Relaxed structures from a DFT study of the reaction SH* → S* + H* (decomposition of an adsorbed fragment; the group's H moves to a surface Ge atom that is bonded to its site, and its S atom bonds to a surface Ge atom that is two bonds from its site) at neighbouring atoms of two dimers in one row (Ge-SH and Ge-H) on otherwise clean Ge(001)-2×1

They can include metastable forms and reference structures, such as a clean host or a free molecule. Learned potentials proposed many of the starting structures, and made any amorphous part.

A slab (Ge112H34S), relaxed in r2SCAN+rVV10 with the first 64 atoms held:
147
Lattice="16.001 0 0 0 16.001 0 0 0 25" pbc="T T F"
H 2 0.829 6
H 6 0.829 6
H 10.001 0.829 6
H 14.001 0.829 6
H 2 3.171 6
H 6 3.171 6
H 10.001 3.171 6
H 14.001 3.171 6
H 2 4.829 6
H 6 4.829 6
H 10.001 4.829 6
H 14.001 4.829 6
H 2 7.171 6
H 6 7.171 6
H 10.001 7.171 6
H 14.001 7.171 6
H 2 8.83 6
H 6 8.83 6
H 10.001 8.83 6
H 14.001 8.83 6
H 2 11.172 6
H 6 11.172 6
H 10.001 11.172 6
H 14.001 11.172 6
H 2 12.83 6
H 6 12.83 6
H 10.001 12.83 6
H 14.001 12.83 6
H 2 15.172 6
H 6 15.172 6
H 10.001 15.172 6
H 14.001 15.172 6
Ge 2 2 7
Ge 6 2 7
Ge 10.001 2 7
Ge 14.001 2 7
Ge 2 6 7
Ge 6 6 7
Ge 10.001 6 7
Ge 14.001 6 7
Ge 2 10.001 7
Ge 6 10.001 7
Ge 10.001 10.001 7
Ge 14.001 10.001 7
Ge 2 14.001 7
Ge 6 14.001 7
Ge 10.001 14.001 7
Ge 14.001 14.001 7
Ge 0 2 8.414
Ge 4 2 8.414
Ge 8.001 2 8.414
Ge 12.001 2 8.414
Ge 0 6 8.414
Ge 4 6 8.414
Ge 8.001 6 8.414
Ge 12.001 6 8.414
Ge 0 10.001 8.414
Ge 4 10.001 8.414
Ge 8.001 10.001 8.414
Ge 12.001 10.001 8.414
Ge 0 14.001 8.414
Ge 4 14.001 8.414
Ge 8.001 14.001 8.414
Ge 12.001 14.001 8.414
Ge 7.941 0.001 9.829
Ge 12.011 0.004 9.826
Ge 15.935 0 9.824
Ge 4.053 3.997 9.816
Ge 7.981 4.002 9.822
Ge 12.062 4.001 9.822
Ge 15.988 3.998 9.82
Ge 4.013 8.001 9.824
Ge 7.943 8.002 9.822
Ge 12.022 7.999 9.821
Ge 15.94 8.001 9.822
Ge 4.064 12.003 9.821
Ge 7.992 11.997 9.833
Ge 12.06 11.999 9.826
Ge 15.992 12.003 9.823
Ge 4.017 15.999 9.829
Ge 2.028 3.998 11.143
Ge 10.027 3.996 11.141
Ge 1.969 8.002 11.145
Ge 9.98 8.02 11.137
Ge 2.035 12.004 11.144
Ge 1.966 15.997 11.144
Ge 10.04 12.014 11.165
Ge 9.972 15.992 11.156
Ge 6.016 3.983 11.314
Ge 14.033 3.99 11.32
Ge 5.976 8.009 11.324
Ge 13.974 8.007 11.329
Ge 6.024 12.014 11.328
Ge 14.033 12.013 11.32
Ge 5.974 15.984 11.337
Ge 13.967 15.997 11.33
Ge 1.996 1.998 12.53
Ge 10.003 2.008 12.54
Ge 1.998 5.999 12.531
Ge 9.999 6.016 12.509
Ge 2 10.002 12.533
Ge 9.981 9.991 12.545
Ge 1.998 14.001 12.541
Ge 9.97 14.011 12.555
Ge 5.988 1.992 12.788
Ge 13.998 1.996 12.791
Ge 5.953 5.988 12.752
Ge 14.019 5.991 12.769
Ge 5.983 10.011 12.782
Ge 14.006 10.017 12.78
Ge 6.026 13.996 12.819
Ge 13.977 14.002 12.796
Ge 8.07 1.817 14.131
Ge 0.084 1.866 14.127
Ge 3.904 2.123 14.127
Ge 11.912 2.109 14.134
Ge 11.928 5.842 14.087
Ge 3.899 5.868 14.134
Ge 8.046 5.975 14.057
Ge 0.087 6.126 14.124
Ge 0.086 9.878 14.121
Ge 3.907 10.137 14.134
Ge 8.078 10.085 14.086
Ge 11.925 10.215 14.117
Ge 3.92 13.866 14.13
Ge 11.891 13.854 14.138
Ge 8.123 14.048 14.147
Ge 0.072 14.13 14.125
Ge 9.01 3.911 14.929
Ge 0.984 3.995 14.913
Ge 3.011 8.006 14.917
Ge 11.222 8.027 14.87
Ge 0.981 12.007 14.916
Ge 3.01 15.99 14.914
Ge 10.989 15.981 14.906
Ge 8.74 8.02 15.23
Ge 8.813 12.032 15.383
Ge 3.374 3.993 15.745
Ge 11.403 3.998 15.737
Ge 0.614 8.003 15.734
Ge 3.37 12.005 15.75
Ge 0.618 15.997 15.74
Ge 8.611 15.953 15.725
Ge 11.36 12.016 15.793
H 8.091 11.99 16.746
S 8.214 8.12 17.41
H 8.74 6.917 17.705

A slab (Ge112H34S), relaxed in r2SCAN+rVV10 with the first 64 atoms held:
147
Lattice="16.001 0 0 0 16.001 0 0 0 25" pbc="T T F"
H 2 0.829 6
H 6 0.829 6
H 10.001 0.829 6
H 14.001 0.829 6
H 2 3.171 6
H 6 3.171 6
H 10.001 3.171 6
H 14.001 3.171 6
H 2 4.829 6
H 6 4.829 6
H 10.001 4.829 6
H 14.001 4.829 6
H 2 7.171 6
H 6 7.171 6
H 10.001 7.171 6
H 14.001 7.171 6
H 2 8.83 6
H 6 8.83 6
H 10.001 8.83 6
H 14.001 8.83 6
H 2 11.172 6
H 6 11.172 6
H 10.001 11.172 6
H 14.001 11.172 6
H 2 12.83 6
H 6 12.83 6
H 10.001 12.83 6
H 14.001 12.83 6
H 2 15.172 6
H 6 15.172 6
H 10.001 15.172 6
H 14.001 15.172 6
Ge 2 2 7
Ge 6 2 7
Ge 10.001 2 7
Ge 14.001 2 7
Ge 2 6 7
Ge 6 6 7
Ge 10.001 6 7
Ge 14.001 6 7
Ge 2 10.001 7
Ge 6 10.001 7
Ge 10.001 10.001 7
Ge 14.001 10.001 7
Ge 2 14.001 7
Ge 6 14.001 7
Ge 10.001 14.001 7
Ge 14.001 14.001 7
Ge 0 2 8.414
Ge 4 2 8.414
Ge 8.001 2 8.414
Ge 12.001 2 8.414
Ge 0 6 8.414
Ge 4 6 8.414
Ge 8.001 6 8.414
Ge 12.001 6 8.414
Ge 0 10.001 8.414
Ge 4 10.001 8.414
Ge 8.001 10.001 8.414
Ge 12.001 10.001 8.414
Ge 0 14.001 8.414
Ge 4 14.001 8.414
Ge 8.001 14.001 8.414
Ge 12.001 14.001 8.414
Ge 4.056 0.003 9.818
Ge 7.982 -0.001 9.822
Ge 12.062 0 9.822
Ge 15.987 0.002 9.821
Ge 4.014 4.001 9.827
Ge 7.941 4 9.829
Ge 12.012 3.995 9.825
Ge 15.935 4.001 9.825
Ge 4.064 7.999 9.821
Ge 7.991 8.004 9.832
Ge 12.061 8.002 9.826
Ge 15.991 7.999 9.825
Ge 4.013 12 9.824
Ge 7.943 12 9.822
Ge 12.023 12.001 9.819
Ge 15.94 12 9.823
Ge 2.028 0.003 11.143
Ge 10.028 0.007 11.141
Ge 1.966 4.006 11.145
Ge 2.036 8 11.146
Ge 1.969 11.998 11.147
Ge 9.982 11.982 11.134
Ge 9.973 4.006 11.153
Ge 10.04 7.991 11.161
Ge 6.019 0.014 11.318
Ge 14.031 0.009 11.324
Ge 5.971 4.014 11.334
Ge 13.967 4.006 11.33
Ge 6.024 7.989 11.328
Ge 14.032 7.99 11.324
Ge 5.974 11.993 11.324
Ge 13.973 11.995 11.328
Ge 1.995 2.003 12.531
Ge 10.002 1.994 12.544
Ge 1.998 6.003 12.542
Ge 9.975 5.991 12.544
Ge 1.998 9.999 12.539
Ge 9.98 10.01 12.54
Ge 1.996 14.003 12.529
Ge 9.999 13.988 12.5
Ge 5.988 2.009 12.788
Ge 13.997 2.005 12.79
Ge 6.016 6.003 12.813
Ge 13.977 5.999 12.799
Ge 5.979 9.992 12.781
Ge 13.999 9.989 12.783
Ge 5.96 14.009 12.759
Ge 14.013 14.007 12.773
Ge 3.904 1.88 14.128
Ge 11.912 1.892 14.138
Ge 0.083 2.133 14.127
Ge 8.068 2.178 14.136
Ge 0.073 5.871 14.125
Ge 8.116 5.937 14.121
Ge 3.918 6.139 14.135
Ge 11.889 6.151 14.137
Ge 11.917 9.796 14.124
Ge 3.909 9.862 14.14
Ge 8.078 9.951 14.078
Ge 0.081 10.118 14.125
Ge 0.086 13.872 14.126
Ge 8.06 14.008 14.055
Ge 3.899 14.132 14.132
Ge 11.917 14.157 14.089
Ge 0.982 0.003 14.912
Ge 9.01 0.08 14.933
Ge 3.008 4.013 14.914
Ge 10.99 4.022 14.906
Ge 0.983 7.992 14.918
Ge 3.01 11.994 14.914
Ge 11.205 11.978 14.895
Ge 8.806 7.971 15.338
Ge 8.733 11.99 15.269
Ge 3.373 0.007 15.743
Ge 11.403 0.003 15.74
Ge 0.617 4.003 15.74
Ge 8.609 4.05 15.721
Ge 0.614 11.994 15.735
Ge 3.376 7.997 15.762
Ge 11.357 7.987 15.797
H 8.396 12.039 16.767
S 7.649 8.14 17.274
H 8.032 6.935 17.733

A slab (Ge112H34S), relaxed in r2SCAN+rVV10 with the first 64 atoms held:
147
Lattice="16.001 0 0 0 16.001 0 0 0 25" pbc="T T F"
H 2 0.829 6
H 6 0.829 6
H 10.001 0.829 6
H 14.001 0.829 6
H 2 3.171 6
H 6 3.171 6
H 10.001 3.171 6
H 14.001 3.171 6
H 2 4.829 6
H 6 4.829 6
H 10.001 4.829 6
H 14.001 4.829 6
H 2 7.171 6
H 6 7.171 6
H 10.001 7.171 6
H 14.001 7.171 6
H 2 8.83 6
H 6 8.83 6
H 10.001 8.83 6
H 14.001 8.83 6
H 2 11.172 6
H 6 11.172 6
H 10.001 11.172 6
H 14.001 11.172 6
H 2 12.83 6
H 6 12.83 6
H 10.001 12.83 6
H 14.001 12.83 6
H 2 15.172 6
H 6 15.172 6
H 10.001 15.172 6
H 14.001 15.172 6
Ge 2 2 7
Ge 6 2 7
Ge 10.001 2 7
Ge 14.001 2 7
Ge 2 6 7
Ge 6 6 7
Ge 10.001 6 7
Ge 14.001 6 7
Ge 2 10.001 7
Ge 6 10.001 7
Ge 10.001 10.001 7
Ge 14.001 10.001 7
Ge 2 14.001 7
Ge 6 14.001 7
Ge 10.001 14.001 7
Ge 14.001 14.001 7
Ge 0 2 8.414
Ge 4 2 8.414
Ge 8.001 2 8.414
Ge 12.001 2 8.414
Ge 0 6 8.414
Ge 4 6 8.414
Ge 8.001 6 8.414
Ge 12.001 6 8.414
Ge 0 10.001 8.414
Ge 4 10.001 8.414
Ge 8.001 10.001 8.414
Ge 12.001 10.001 8.414
Ge 0 14.001 8.414
Ge 4 14.001 8.414
Ge 8.001 14.001 8.414
Ge 12.001 14.001 8.414
Ge 4.056 0.003 9.818
Ge 7.982 -0.001 9.822
Ge 12.063 0 9.822
Ge 15.987 0.002 9.821
Ge 4.014 4.001 9.828
Ge 7.941 4 9.829
Ge 12.011 3.995 9.825
Ge 15.936 4.001 9.825
Ge 4.064 7.998 9.822
Ge 7.99 8.004 9.832
Ge 12.061 8.002 9.826
Ge 15.99 7.999 9.825
Ge 4.012 12 9.824
Ge 7.943 12 9.821
Ge 12.023 12.001 9.818
Ge 15.94 12 9.822
Ge 2.028 0.003 11.143
Ge 10.029 0.006 11.141
Ge 1.965 4.005 11.146
Ge 2.035 7.998 11.145
Ge 1.969 11.997 11.146
Ge 9.983 11.981 11.134
Ge 9.973 4.006 11.153
Ge 10.039 7.988 11.16
Ge 6.019 0.015 11.318
Ge 14.031 0.01 11.324
Ge 5.971 4.014 11.335
Ge 13.967 4.006 11.329
Ge 6.024 7.987 11.329
Ge 14.032 7.99 11.324
Ge 5.974 11.993 11.323
Ge 13.974 11.996 11.328
Ge 1.996 2.002 12.533
Ge 10.002 1.993 12.543
Ge 1.999 6.002 12.542
Ge 9.97 5.99 12.547
Ge 1.997 9.998 12.538
Ge 9.977 10.008 12.538
Ge 1.996 14.002 12.528
Ge 9.998 13.987 12.502
Ge 5.989 2.009 12.788
Ge 13.997 2.006 12.79
Ge 6.018 6.002 12.816
Ge 13.979 5.999 12.798
Ge 5.978 9.992 12.78
Ge 14 9.989 12.781
Ge 5.959 14.009 12.759
Ge 14.014 14.008 12.774
Ge 3.905 1.88 14.129
Ge 11.912 1.894 14.136
Ge 0.082 2.134 14.128
Ge 8.069 2.178 14.135
Ge 0.074 5.871 14.125
Ge 8.116 5.94 14.133
Ge 3.918 6.138 14.134
Ge 11.889 6.149 14.133
Ge 11.915 9.801 14.118
Ge 3.907 9.863 14.137
Ge 8.076 9.95 14.079
Ge 0.08 10.12 14.125
Ge 0.087 13.874 14.124
Ge 8.059 14.007 14.057
Ge 3.898 14.134 14.132
Ge 11.918 14.16 14.09
Ge 0.982 0.005 14.912
Ge 9.008 0.079 14.933
Ge 3.01 4.013 14.917
Ge 10.987 4.023 14.906
Ge 0.983 7.993 14.918
Ge 3.009 11.996 14.911
Ge 11.201 11.982 14.892
Ge 8.82 7.978 15.345
Ge 8.73 11.989 15.271
Ge 3.373 0.008 15.744
Ge 11.402 0.005 15.739
Ge 0.618 4.004 15.741
Ge 8.608 4.047 15.726
Ge 0.615 11.997 15.735
Ge 3.375 7.997 15.76
Ge 11.367 7.989 15.79
H 8.394 12.036 16.769
S 7.714 8.184 17.306
H 8.394 7.202 17.925

A slab (Ge112H36S), relaxed in r2SCAN+rVV10 with the first 64 atoms held:
149
Lattice="16.001 0 0 0 16.001 0 0 0 25" pbc="T T F"
H 2 0.829 6
H 6 0.829 6
H 10.001 0.829 6
H 14.001 0.829 6
H 2 3.171 6
H 6 3.171 6
H 10.001 3.171 6
H 14.001 3.171 6
H 2 4.829 6
H 6 4.829 6
H 10.001 4.829 6
H 14.001 4.829 6
H 2 7.171 6
H 6 7.171 6
H 10.001 7.171 6
H 14.001 7.171 6
H 2 8.83 6
H 6 8.83 6
H 10.001 8.83 6
H 14.001 8.83 6
H 2 11.172 6
H 6 11.172 6
H 10.001 11.172 6
H 14.001 11.172 6
H 2 12.83 6
H 6 12.83 6
H 10.001 12.83 6
H 14.001 12.83 6
H 2 15.172 6
H 6 15.172 6
H 10.001 15.172 6
H 14.001 15.172 6
Ge 2 2 7
Ge 6 2 7
Ge 10.001 2 7
Ge 14.001 2 7
Ge 2 6 7
Ge 6 6 7
Ge 10.001 6 7
Ge 14.001 6 7
Ge 2 10.001 7
Ge 6 10.001 7
Ge 10.001 10.001 7
Ge 14.001 10.001 7
Ge 2 14.001 7
Ge 6 14.001 7
Ge 10.001 14.001 7
Ge 14.001 14.001 7
Ge 0 2 8.414
Ge 4 2 8.414
Ge 8.001 2 8.414
Ge 12.001 2 8.414
Ge 0 6 8.414
Ge 4 6 8.414
Ge 8.001 6 8.414
Ge 12.001 6 8.414
Ge 0 10.001 8.414
Ge 4 10.001 8.414
Ge 8.001 10.001 8.414
Ge 12.001 10.001 8.414
Ge 0 14.001 8.414
Ge 4 14.001 8.414
Ge 8.001 14.001 8.414
Ge 12.001 14.001 8.414
Ge 4.058 0.001 9.822
Ge 7.987 0.004 9.823
Ge 12.058 0.001 9.827
Ge 15.98 0 9.828
Ge 4.017 3.999 9.826
Ge 7.943 3.999 9.825
Ge 12.015 3.996 9.821
Ge 15.943 3.999 9.821
Ge 4.06 8 9.823
Ge 7.98 7.999 9.819
Ge 12.05 8.001 9.822
Ge 15.985 8.001 9.827
Ge 4.014 12.001 9.826
Ge 7.953 12 9.823
Ge 12.021 12.003 9.819
Ge 15.941 12.002 9.824
Ge 2.028 -0.001 11.144
Ge 1.971 4.001 11.146
Ge 9.978 4.001 11.146
Ge 2.031 8.001 11.147
Ge 10.016 8.006 11.14
Ge 1.97 12 11.148
Ge 9.986 11.998 11.143
Ge 10.025 0 11.151
Ge 6.028 0.007 11.322
Ge 5.975 4.004 11.332
Ge 13.974 3.993 11.321
Ge 6.026 7.994 11.327
Ge 14.018 8.007 11.324
Ge 5.981 11.997 11.32
Ge 13.975 12.008 11.329
Ge 14.022 15.993 11.338
Ge 1.999 1.999 12.533
Ge 9.997 2.003 12.548
Ge 2.003 6.001 12.537
Ge 9.974 6 12.508
Ge 2.004 10 12.541
Ge 10.008 10.001 12.509
Ge 1.999 14.002 12.535
Ge 10.036 14.003 12.515
Ge 5.995 2.001 12.792
Ge 14.003 1.999 12.792
Ge 6.008 5.997 12.799
Ge 14.018 5.997 12.77
Ge 5.993 10.002 12.78
Ge 14.003 10.004 12.786
Ge 5.985 14.003 12.771
Ge 13.982 13.999 12.81
Ge 3.91 1.874 14.128
Ge 11.92 1.854 14.144
Ge 0.088 2.127 14.13
Ge 8.076 2.144 14.146
Ge 0.089 5.871 14.131
Ge 8.118 5.889 14.097
Ge 11.909 6.025 14.065
Ge 3.919 6.135 14.132
Ge 3.919 9.867 14.138
Ge 8.113 10.013 14.052
Ge 11.886 10.002 14.073
Ge 0.085 10.13 14.131
Ge 0.083 13.869 14.128
Ge 8.096 13.977 14.064
Ge 3.912 14.133 14.131
Ge 11.875 14.089 14.126
Ge 9.038 0.048 14.941
Ge 3.015 4.007 14.914
Ge 10.965 3.952 14.937
Ge 0.989 8.002 14.915
Ge 3.019 11.999 14.916
Ge 0.986 15.996 14.917
Ge 8.699 7.969 15.272
Ge 11.208 8.007 15.33
Ge 8.787 11.993 15.333
Ge 11.28 12.024 15.319
Ge 3.379 0.004 15.745
Ge 0.624 3.999 15.744
Ge 8.58 4.03 15.738
Ge 0.628 12.001 15.743
Ge 11.42 15.972 15.742
Ge 3.38 7.999 15.756
H 11.74 7.981 16.772
H 8.216 12.011 16.76
H 11.774 11.988 16.775
S 7.814 8.096 17.333
H 7.977 6.783 17.586

A slab (Ge112H34S), relaxed in r2SCAN+rVV10 with the first 64 atoms held:
147
Lattice="16.001 0 0 0 16.001 0 0 0 25" pbc="T T F"
H 2 0.829 6
H 6 0.829 6
H 10.001 0.829 6
H 14.001 0.829 6
H 2 3.171 6
H 6 3.171 6
H 10.001 3.171 6
H 14.001 3.171 6
H 2 4.829 6
H 6 4.829 6
H 10.001 4.829 6
H 14.001 4.829 6
H 2 7.171 6
H 6 7.171 6
H 10.001 7.171 6
H 14.001 7.171 6
H 2 8.83 6
H 6 8.83 6
H 10.001 8.83 6
H 14.001 8.83 6
H 2 11.172 6
H 6 11.172 6
H 10.001 11.172 6
H 14.001 11.172 6
H 2 12.83 6
H 6 12.83 6
H 10.001 12.83 6
H 14.001 12.83 6
H 2 15.172 6
H 6 15.172 6
H 10.001 15.172 6
H 14.001 15.172 6
Ge 2 2 7
Ge 6 2 7
Ge 10.001 2 7
Ge 14.001 2 7
Ge 2 6 7
Ge 6 6 7
Ge 10.001 6 7
Ge 14.001 6 7
Ge 2 10.001 7
Ge 6 10.001 7
Ge 10.001 10.001 7
Ge 14.001 10.001 7
Ge 2 14.001 7
Ge 6 14.001 7
Ge 10.001 14.001 7
Ge 14.001 14.001 7
Ge 0 2 8.414
Ge 4 2 8.414
Ge 8.001 2 8.414
Ge 12.001 2 8.414
Ge 0 6 8.414
Ge 4 6 8.414
Ge 8.001 6 8.414
Ge 12.001 6 8.414
Ge 0 10.001 8.414
Ge 4 10.001 8.414
Ge 8.001 10.001 8.414
Ge 12.001 10.001 8.414
Ge 0 14.001 8.414
Ge 4 14.001 8.414
Ge 8.001 14.001 8.414
Ge 12.001 14.001 8.414
Ge 4.055 0.003 9.818
Ge 7.981 -0.001 9.823
Ge 12.063 0 9.822
Ge 15.987 0.002 9.821
Ge 4.014 4.001 9.828
Ge 7.941 4 9.829
Ge 12.012 3.995 9.826
Ge 15.936 4.001 9.825
Ge 4.063 7.998 9.821
Ge 7.99 8.005 9.832
Ge 12.062 8.002 9.825
Ge 15.991 7.999 9.825
Ge 4.012 12 9.824
Ge 7.942 12 9.821
Ge 12.023 12.001 9.819
Ge 15.941 12 9.823
Ge 2.028 0.003 11.144
Ge 10.029 0.007 11.141
Ge 1.966 4.005 11.147
Ge 2.035 7.998 11.146
Ge 1.969 11.997 11.148
Ge 9.982 11.983 11.133
Ge 9.973 4.005 11.154
Ge 10.04 7.989 11.16
Ge 6.018 0.015 11.318
Ge 14.032 0.009 11.324
Ge 5.971 4.014 11.334
Ge 13.967 4.006 11.33
Ge 6.023 7.988 11.328
Ge 14.032 7.99 11.324
Ge 5.973 11.993 11.323
Ge 13.974 11.995 11.328
Ge 1.996 2.002 12.534
Ge 10.001 1.993 12.545
Ge 1.999 6.002 12.544
Ge 9.973 5.99 12.545
Ge 1.997 9.998 12.539
Ge 9.978 10.01 12.537
Ge 1.995 14.002 12.529
Ge 9.996 13.989 12.5
Ge 5.987 2.009 12.789
Ge 13.998 2.005 12.79
Ge 6.016 6.002 12.814
Ge 13.979 5.999 12.799
Ge 5.976 9.992 12.779
Ge 14 9.989 12.782
Ge 5.957 14.01 12.759
Ge 14.014 14.007 12.774
Ge 3.903 1.88 14.13
Ge 11.912 1.891 14.137
Ge 0.082 2.134 14.129
Ge 8.067 2.178 14.136
Ge 0.074 5.871 14.127
Ge 8.116 5.937 14.125
Ge 3.918 6.138 14.137
Ge 11.889 6.148 14.134
Ge 11.915 9.796 14.119
Ge 3.908 9.862 14.14
Ge 8.076 9.95 14.075
Ge 0.081 10.119 14.126
Ge 0.088 13.873 14.126
Ge 8.057 14.009 14.055
Ge 3.897 14.134 14.133
Ge 11.917 14.158 14.089
Ge 0.981 0.004 14.915
Ge 9.007 0.08 14.935
Ge 3.01 4.013 14.919
Ge 10.988 4.021 14.907
Ge 0.983 7.992 14.921
Ge 3.01 11.995 14.912
Ge 11.199 11.979 14.886
Ge 8.808 7.974 15.338
Ge 8.727 11.99 15.267
Ge 3.373 0.008 15.746
Ge 11.402 0.003 15.74
Ge 0.618 4.004 15.743
Ge 8.608 4.048 15.723
Ge 0.617 11.996 15.735
Ge 3.376 7.997 15.764
Ge 11.359 7.986 15.792
H 8.394 12.036 16.765
S 7.66 8.162 17.277
H 8.153 7.03 17.811

A slab (Ge112H34S), relaxed in r2SCAN+rVV10 with the first 64 atoms held:
147
Lattice="16.001 0 0 0 16.001 0 0 0 25" pbc="T T F"
H 2 0.829 6
H 6 0.829 6
H 10.001 0.829 6
H 14.001 0.829 6
H 2 3.171 6
H 6 3.171 6
H 10.001 3.171 6
H 14.001 3.171 6
H 2 4.829 6
H 6 4.829 6
H 10.001 4.829 6
H 14.001 4.829 6
H 2 7.171 6
H 6 7.171 6
H 10.001 7.171 6
H 14.001 7.171 6
H 2 8.83 6
H 6 8.83 6
H 10.001 8.83 6
H 14.001 8.83 6
H 2 11.172 6
H 6 11.172 6
H 10.001 11.172 6
H 14.001 11.172 6
H 2 12.83 6
H 6 12.83 6
H 10.001 12.83 6
H 14.001 12.83 6
H 2 15.172 6
H 6 15.172 6
H 10.001 15.172 6
H 14.001 15.172 6
Ge 2 2 7
Ge 6 2 7
Ge 10.001 2 7
Ge 14.001 2 7
Ge 2 6 7
Ge 6 6 7
Ge 10.001 6 7
Ge 14.001 6 7
Ge 2 10.001 7
Ge 6 10.001 7
Ge 10.001 10.001 7
Ge 14.001 10.001 7
Ge 2 14.001 7
Ge 6 14.001 7
Ge 10.001 14.001 7
Ge 14.001 14.001 7
Ge 0 2 8.414
Ge 4 2 8.414
Ge 8.001 2 8.414
Ge 12.001 2 8.414
Ge 0 6 8.414
Ge 4 6 8.414
Ge 8.001 6 8.414
Ge 12.001 6 8.414
Ge 0 10.001 8.414
Ge 4 10.001 8.414
Ge 8.001 10.001 8.414
Ge 12.001 10.001 8.414
Ge 0 14.001 8.414
Ge 4 14.001 8.414
Ge 8.001 14.001 8.414
Ge 12.001 14.001 8.414
Ge 4.057 0.002 9.82
Ge 7.985 0.003 9.822
Ge 12.057 0.001 9.827
Ge 15.983 0 9.826
Ge 4.015 3.999 9.825
Ge 7.942 4.001 9.825
Ge 12.017 3.996 9.82
Ge 15.944 3.999 9.82
Ge 4.06 7.999 9.822
Ge 7.981 8 9.823
Ge 12.05 8.001 9.826
Ge 15.986 8.001 9.826
Ge 4.014 12.001 9.825
Ge 7.954 11.999 9.828
Ge 12.021 12.001 9.822
Ge 15.941 12.002 9.823
Ge 2.029 0 11.144
Ge 1.97 4.001 11.146
Ge 9.978 3.998 11.142
Ge 2.031 8 11.147
Ge 1.97 12 11.147
Ge 10.024 15.999 11.15
Ge 10.02 8 11.151
Ge 9.991 11.99 11.156
Ge 6.024 0.01 11.32
Ge 5.971 4.003 11.33
Ge 13.976 3.994 11.318
Ge 6.023 7.993 11.328
Ge 14.021 8.005 11.323
Ge 5.977 12 11.321
Ge 13.976 12.01 11.328
Ge 14.024 15.999 11.333
Ge 1.999 2 12.534
Ge 9.998 2 12.541
Ge 2.003 6.001 12.538
Ge 9.964 5.995 12.517
Ge 2 9.999 12.539
Ge 9.977 9.991 12.538
Ge 1.999 14.002 12.534
Ge 10.025 13.996 12.523
Ge 5.995 2.003 12.791
Ge 14.004 2.002 12.789
Ge 6.002 5.995 12.798
Ge 14.02 5.996 12.769
Ge 5.978 10.003 12.778
Ge 14.011 10.004 12.782
Ge 5.98 14.008 12.77
Ge 13.989 14.005 12.803
Ge 3.909 1.875 14.13
Ge 11.918 1.871 14.132
Ge 0.087 2.129 14.13
Ge 8.078 2.152 14.139
Ge 0.089 5.87 14.131
Ge 8.105 5.88 14.099
Ge 11.919 6.045 14.073
Ge 3.916 6.135 14.134
Ge 3.91 9.869 14.139
Ge 8.076 10.014 14.075
Ge 11.908 10.004 14.085
Ge 0.085 10.131 14.131
Ge 0.083 13.872 14.126
Ge 8.083 13.983 14.072
Ge 3.909 14.134 14.132
Ge 11.889 14.113 14.121
Ge 0.985 -0.002 14.916
Ge 9.039 0.055 14.933
Ge 3.013 4.006 14.917
Ge 10.972 3.971 14.926
Ge 0.986 8.001 14.917
Ge 3.013 12.002 14.917
Ge 8.671 7.964 15.272
Ge 8.785 11.998 15.332
Ge 11.295 12.037 15.31
Ge 11.214 8.015 15.369
Ge 3.376 0.005 15.746
Ge 0.621 3.999 15.745
Ge 8.588 4.028 15.74
Ge 0.621 12.004 15.743
Ge 11.421 15.994 15.731
Ge 3.379 7.999 15.758
H 8.217 12.024 16.76
S 7.734 8.079 17.31
H 7.949 6.78 17.592
